Computed values

| Crystal | Symmetry | experimental value | Theory | Remark | Formation energy from the elements [eV/atom] |
|---|---|---|---|---|---|
| Ca3ZnO | Pm-3m | - | rMS-RPBEl | - | -1.11 |
| Ba2HfS4 | I4/mmm | - | HSE06 | - | -2.12 |
| LaNi2Si | R-3m | - | r2SCAN | - | -0.66 |
| MoWB | Cmcm | - | HSE06 | - | -0.33 |
| AgInSeTe | I212121 | - | r2SCAN+SOC | doubtful: it includes the strain energy of another functional's geometry | -0.44 |
| LaHgPO | P4/nmm | - | PBEsol | - | -1.68 |
| SnSi6C | Pm | - | LDA | doubtful: it includes the strain energy of another functional's geometry | 0.24 |
| Ag4Si | Im-3m | - | r2SCAN | - | 0.19 |
| Na2GaI3 | Immm | - | LDA | - | -1.24 |
| GePb5C2 | R3m | - | PBEsol | - | 0.81 |
| GaF3 | R-3c | formation enthalpy -278 kcal/mol (single crystal, 298 K) | LDA | - | -2.82 |
| K4AuCl3 | Pm-3m | - | HSE06 | - | -1.57 |